| formula | symmetry | system | theory | remark | result |
|---|---|---|---|---|---|
| HfTi2Ni2Si3 | Pm | Mn substituting for Ni (5-fold site), 1 in 8 | DFT-r2SCAN | - | D(E) averaged from about 0.4 eV below to about 0.4 eV above EF 0.752 states/eV per atom |
| Ti₃Zr₃GeSi₂ | P6̄2m, no. 189 | (101̄0) surface, slab thickness = 6.1 Å | DFT-PBEsol | - | E_surf 2.6 J/m2 |
| VSnS4 | C2/m | sheet, 2 layers | PBEsol+DMFT | - | calculated band gap 0.0 eV |
| Fe₄YAs₂ | P4₂/mnm, no. 136 | (100) surface, slab thickness = 7.1 Å | HISS | doubtful: it includes the strain energy of another functional's geometry | E_surf 1.4 J/m2 |
| Al₂Mg₆Ba | P4/mmm, no. 123 | - | DFT-r2SCAN | - | ΔEf -0.1 eV/atom |
| LaNiO3 | R-3c | Pd substituting for Ni, 1 in 8 | PBEsol+DMFT | - | max. long-lived d moment (PM state) 1.109 Bohr magnetons; maximum short-time (τ = 0) d-shell moment 1.516 Bohr magnetons |
| CrV₃ | P4/mmm, no. 123 | - | DFT-PBEsol | - | volume 12 A^3/atom |
| FeNbB₄ | P6/mmm, no. 191 | V_Nb×, 24-site supercell | DFT-HSE06 | - | D(E) averaged from about 0.4 eV below to about 0.4 eV above EF 0.247 states/eV per atom |
| wolframite-type ScTaO4 | P2/c | Ag substituting for Sc, 1 in 4 | optB86b-vdW | doubtful: it includes the strain energy of another functional's geometry | substitution energy E_sub 10.5 eV |
| strontium triarsenide (SrAs₃) | C2/m, no. 12 | - | DFT-PBEsol | - | D(E) averaged from about 0.4 eV below to about 0.4 eV above EF 0.159 states/eV per atom |
| Al₂HfSr₃O₉ | P3̄m1, no. 164 | - | DFT-r2SCAN | - | unit cell dimension a 5.511 Å; c 6.784 Å |
| AlTi₄GeC₂ | P6̄m2, no. 187 | Sb_Ge, on 1 of 4 sublattice sites | DFT-r2SCAN | - | D(E) averaged from about 0.4 eV below to about 0.4 eV above EF 0.385 states/eV per atom |